## Rh [Fm-3m], randomly placed interstitial B atoms, 2.9 per 100 lattice sites
GGA-PBEsol results
root-mean-square displacement of atoms from their ideal lattice positions: 0.06 Å
largest principal strain against the perfect crystal at equal volume (in any cell, uncertain by up to 2 points): 0.1 %
average number of rhodium atoms coordinating an interstitial: 6

## W$_2$N [I4$_1$/amd, #141], randomly distributed substitutional O on N sites, concentration 9% on the nitrogen sublattice, 3.1 per 100 sites overall
GGA-PBEsol results
root-mean-square displacement of atoms from their ideal lattice positions: 0.06 Å
largest principal strain against the perfect crystal at equal volume (in any cell, uncertain by up to 2 points): 0.5 %

## IrAl [Pm$\bar{3}$m, #221], random distribution of aluminum vacancies, concentration 24% on the aluminum sublattice, 11.8 per 100 sites overall
GGA-PBEsol results
root-mean-square displacement of atoms from their ideal lattice positions: 0.11 Å
largest principal strain against the perfect crystal at equal volume (in any cell, uncertain by up to 2 points): 0.4 %

## W [Im-3m], randomly placed Si atoms on W sites, 3.0 per 100 lattice sites
GGA-PBEsol results
root-mean-square displacement of atoms from their ideal lattice positions: 0.01 Å
largest principal strain against the perfect crystal at equal volume (in any cell, uncertain by up to 2 points): 0.1 %

## TaN [Fm-3m], randomly placed Si atoms on Ta sites, 12.0 per 100 lattice sites, or 24% of the Ta sites
GGA-PBEsol results
remark: the perfect host distorts too; part may come from the host's own distortion; many defects may have changed form on relaxing
root-mean-square displacement of atoms from their ideal lattice positions: 0.32 Å
largest principal strain against the perfect crystal at equal volume (in any cell, uncertain by up to 2 points): 1.4 %

## Al$_3$Sc [Pm$\bar{3}$m, #221], nitrogen atoms inserted at random interstitial positions, defect-to-lattice-site ratio 5.8:100
GGA-PBEsol results
root-mean-square displacement of atoms from their ideal lattice positions: 0.06 Å
largest principal strain against the perfect crystal at equal volume (in any cell, uncertain by up to 2 points): 0.4 %
average number of aluminum atoms coordinating an interstitial: 4
average number of scandium atoms coordinating an interstitial: 2

## TiSi$_2$ [Fddd, #70], hydrogen atoms inserted at random interstitial positions, defect-to-lattice-site ratio 2.9:100
GGA-PBEsol results
root-mean-square displacement of atoms from their ideal lattice positions: 0.04 Å
largest principal strain against the perfect crystal at equal volume (in any cell, uncertain by up to 2 points): 0.2 %
average number of silicon atoms coordinating an interstitial: 2
average number of titanium atoms coordinating an interstitial: 2

## ZrAl [Cmcm, #63], random distribution of zirconium vacancies, concentration 12% on the zirconium sublattice, 6.2 per 100 sites overall
GGA-PBEsol results
remark: many defects may have changed form on relaxing
root-mean-square displacement of atoms from their ideal lattice positions: 0.24 Å
largest principal strain against the perfect crystal at equal volume (in any cell, uncertain by up to 2 points): 0.6 %

## NbSi2 [P6222], randomly placed interstitial O atoms, 3.2 per 100 lattice sites
GGA-PBEsol results
root-mean-square displacement of atoms from their ideal lattice positions: 0.12 Å
largest principal strain against the perfect crystal at equal volume (in any cell, uncertain by up to 2 points): 0.4 %
average number of silicon atoms coordinating an interstitial: 2
average number of niobium atoms coordinating an interstitial: 0.1

## TaSi2 [P6222], randomly placed Si atoms on Ta sites, 5.8 per 100 lattice sites, or 17% of the Ta sites
GGA-PBEsol results
remark: many defects may have changed form on relaxing
root-mean-square displacement of atoms from their ideal lattice positions: 0.20 Å
largest principal strain against the perfect crystal at equal volume (in any cell, uncertain by up to 2 points): 0.7 %

## Mo [Im$\bar{3}$m, #229], randomly distributed substitutional P on Mo sites, defect-to-lattice-site ratio 3.0:100
GGA-PBEsol results
root-mean-square displacement of atoms from their ideal lattice positions: 0.02 Å
largest principal strain against the perfect crystal at equal volume (in any cell, uncertain by up to 2 points): 0.1 %

## WSi$_2$ [I4/mmm, #139], randomly distributed substitutional Si on W sites, concentration 37% on the tungsten sublattice, 12.2 per 100 sites overall
GGA-PBEsol results
remark: the lattice partly rebuilt itself on relaxing
root-mean-square displacement of atoms from their ideal lattice positions: 0.32 Å
largest principal strain against the perfect crystal at equal volume (in any cell, uncertain by up to 2 points): 2.2 %